Computed values

We ran GGA-PBEsol on SnAl₂Mn₃ in Cmmm and found that its D_calc is 6.725 g/cm^3, its average nearest-neighbor distance ⟨dNN⟩ is 2.610 angstrom, its unit-cell parameter a is 3.907 angstrom, its unit cell dimension b is 11.70 angstrom, its lattice parameter c is 3.646 angstrom and its average nearest-neighbor distance at the 12-coordinate Sn site is 2.731 angstrom. We ran HSE on Al₃Mn₃SiGe₂ in Amm2 and found that its D_calc is 6.279 g/cm^3, its average nearest-neighbor distance ⟨dNN⟩ is 2.458 angstrom, its unit-cell parameter a is 12.93 angstrom, its unit cell dimension b is 4.309 angstrom and its lattice parameter c is 7.960 angstrom. We ran r²SCAN on NiSc₂Ca in P4/mmm and found that its D_calc is 3.328 g/cm^3, its average nearest-neighbor distance ⟨dNN⟩ is 2.868 angstrom, its unit-cell parameter a is 3.255 angstrom, its lattice parameter c is 8.887 angstrom and its average nearest-neighbor distance at the 12-coordinate Ca site is 3.584 angstrom. We ran GGA-PBEsol on ZnTlGaSe2Te2 in C2 and found that its D_calc is 6.180 g/cm^3, its average nearest-neighbor distance ⟨dNN⟩ is 2.531 angstrom, its unit-cell parameter a is 8.265 angstrom, its unit cell dimension b is 11.31 angstrom, its lattice parameter c is 5.982 angstrom and its β (conventional cell) is 133.7 degrees. When Mo₂NbHfN₄ in P-3m1 (ordering with P-3m1 symmetry, 33% of pairs unlike) is calculated with GGA-PBEsol, the D_calc is 10.43 g/cm^3, the average nearest-neighbor distance ⟨dNN⟩ is 2.158 angstrom, the unit-cell parameter a is 2.959 angstrom and the lattice parameter c is 21.80 angstrom. When CoCu7 in P-6m2 is calculated with r²SCAN, the D_calc is 8.381 g/cm^3, the average nearest-neighbor distance ⟨dNN⟩ is 2.354 angstrom, the unit-cell parameter a is 4.003 angstrom, the lattice parameter c is 7.192 angstrom and the average nearest-neighbor distance at the 11-coordinate Co site is 2.486 angstrom. When GaAu₃Eu in I4mm is calculated with GGA-PBEsol, the D_calc is 13.15 g/cm^3, the average nearest-neighbor distance ⟨dNN⟩ is 2.640 angstrom, the unit-cell parameter a is 4.250 angstrom, the lattice parameter c is 11.36 angstrom and the average nearest-neighbor distance at the 16-coordinate Eu site is 3.398 angstrom. When HfTa in Pm-3m (-0.75% biaxial strain in the (001) plane) is calculated with GGA-PBEsol, the D_calc is 15.48 g/cm^3, the average nearest-neighbor distance ⟨dNN⟩ is 2.926 angstrom, the minimum first-shell coordination distance d_min of Ta is 2.926 angstrom, the largest Ta–ligand distance in the first coordination shell is 2.926 angstrom and the ε⊥ (normal to the (001) plane) is 1.476 %. We ran r²SCAN on CoBaC₂O₆ in R-3m and found that its D_calc is 4.317 g/cm^3, its average nearest-neighbor distance ⟨dNN⟩ is 1.527 angstrom, its unit-cell parameter a is 5.029 angstrom, its lattice parameter c is 16.66 angstrom and its average nearest-neighbor distance at the 6-coordinate Co site is 2.066 angstrom. When indium monoantimonide-I (ε_biax = +1.6% in the (110) plane) is calculated with r²SCAN, the D_calc is 5.452 g/cm^3, the average nearest-neighbor distance ⟨dNN⟩ is 2.852 angstrom, the minimum first-shell coordination distance d_min of Sb is 2.852 angstrom, the largest Sb–ligand distance in the first coordination shell is 2.870 angstrom and the ε⊥ (normal to the (110) plane) is -1.032 %. When unstrained InSb (F-43m) is measured, the density is 5.77 g/cm³ (300 K). When Ni₂Pt₂Co₃Mn₃ in P4mm is calculated with GGA-PBEsol, the D_calc is 11.53 g/cm^3, the average nearest-neighbor distance ⟨dNN⟩ is 2.494 angstrom, the unit-cell parameter a is 2.702 angstrom, the lattice parameter c is 16.76 angstrom and the mean distance between the Co site and its first-shell neighbors is 2.578 angstrom. When GaBr2I in C2/m is calculated with HSE06+D3, the D_calc is 4.689 g/cm^3, the average nearest-neighbor distance ⟨dNN⟩ is 2.598 angstrom, the unit-cell parameter a is 6.496 angstrom, the unit cell dimension b is 11.75 angstrom, the lattice parameter c is 6.855 angstrom and the β (conventional cell) is 105.2 degrees. We ran HSE on B₄NP₂As in Pmm2 and found that its D_calc is 3.830 g/cm^3, its average nearest-neighbor distance ⟨dNN⟩ is 1.870 angstrom, its unit-cell parameter a is 3.097 angstrom, its unit cell dimension b is 3.105 angstrom, its lattice parameter c is 8.753 angstrom and its mean distance between the B site and its first-shell neighbors is 1.881 angstrom. When ullmannite-type BiIrS (uniaxial [001] strain of -3.6%) is calculated with HSE, the D_calc is 12.66 g/cm^3, the average nearest-neighbor distance ⟨dNN⟩ is 2.467 angstrom, the minimum first-shell coordination distance d_min of S is 2.401 angstrom, the largest S–ligand distance in the first coordination shell is 2.600 angstrom and the average transverse strain is 0.779 %. In experiments on unstrained BiIrS (pyrite type, P213), the density is 12.41 g/cm³ (298 K, ordered, X-ray density). When Hf3Ti5C4S2O2 in Pm is calculated with GGA-PBEsol, the D_calc is 7.965 g/cm^3, the average nearest-neighbor distance ⟨dNN⟩ is 2.214 angstrom, the unit-cell parameter a is 5.504 angstrom, the unit cell dimension b is 3.188 angstrom, the lattice parameter c is 11.08 angstrom and the β (conventional cell) is 99.72 degrees. We ran rVV10 on Fe3SnS2 in P63/mmc and found that its D_calc is 5.448 g/cm^3, its average nearest-neighbor distance ⟨dNN⟩ is 2.388 angstrom, its unit-cell parameter a is 4.181 angstrom, its lattice parameter c is 14.11 angstrom and its average nearest-neighbor distance at the 4-coordinate S site is 2.486 angstrom. When Y₄SbTe₃S in Cm is calculated with r²SCAN, the D_calc is 5.384 g/cm^3, the average nearest-neighbor distance ⟨dNN⟩ is 2.949 angstrom, the unit-cell parameter a is 14.18 angstrom, the unit cell dimension b is 4.235 angstrom, the lattice parameter c is 10.46 angstrom and the β (conventional cell) is 118.8 degrees. We ran r2SCAN+rVV10 on InB₄N₂P₃ in R3m and found that its D_calc is 4.144 g/cm^3, its average nearest-neighbor distance ⟨dNN⟩ is 1.814 angstrom, its unit-cell parameter a is 2.899 angstrom, its lattice parameter c is 46.08 angstrom and its mean distance between the In site and its first-shell neighbors is 2.250 angstrom. We ran GGA-PBEsol on InTiF₆ in R-3m (remark: doubtful) and found that its D_calc is 4.685 g/cm^3, its unit-cell parameter a is 7.004 angstrom and its lattice parameter c is 6.924 angstrom. When ErSc2Ga4 in I4/mmm is calculated with GGA-PBEsol, the D_calc is 6.534 g/cm^3, the average nearest-neighbor distance ⟨dNN⟩ is 2.729 angstrom, the unit-cell parameter a is 6.750 angstrom, the lattice parameter c is 5.979 angstrom and the average nearest-neighbor distance at the 10-coordinate Sc site is 2.892 angstrom. When MgCu2TiTe4 in Pmm2 is calculated with r²SCAN, the D_calc is 5.108 g/cm^3 and the average nearest-neighbor distance ⟨dNN⟩ is 2.601 angstrom. When Al₃GaSc₃P₇ in R3m is calculated with HSE, the D_calc is 2.626 g/cm^3, the average nearest-neighbor distance ⟨dNN⟩ is 2.418 angstrom, the unit-cell parameter a is 3.957 angstrom, the lattice parameter c is 70.29 angstrom and the average nearest-neighbor distance at the 4-coordinate Sc site is 2.533 angstrom. We ran HSE on CaSrSTe in R3m and found that its D_calc is 4.001 g/cm^3, its average nearest-neighbor distance ⟨dNN⟩ is 3.029 angstrom, its unit-cell parameter a is 4.369 angstrom, its lattice parameter c is 21.64 angstrom and its average nearest-neighbor distance at the 6-coordinate Ca site is 3.054 angstrom. We ran GGA-PBEsol on TiNb₇ in I4/mmm and found that its D_calc is 8.343 g/cm^3, its average nearest-neighbor distance ⟨dNN⟩ is 2.809 angstrom, its unit-cell parameter a is 4.615 angstrom, its lattice parameter c is 13.05 angstrom and its average nearest-neighbor distance at the 8-coordinate Ti site is 2.831 angstrom.